Calculated properties

DFT (r2SCAN) predicts that a Zn atom (bonded to 4 O; 3.75 Å from the defect) at an O vacancy holding two H (charge +2; as one H on metal and a hydroxyl; the missing O was bonded to 2 In and 1 Ga; nearest metals Ga at 1.8 Å, In at 2.4 Å, Zn at 2.9 Å, In at 3.0 Å and In at 3.7 Å) in melt-quenched amorphous InGaZnO4 (quench rate 270 K/ps) (remark: such values missed their lab check; a learned potential made the glass) has a ⁶⁷Zn quadrupole coupling constant (C_Q) of -12.6 MHz and an EFG asymmetry parameter η of 0.83.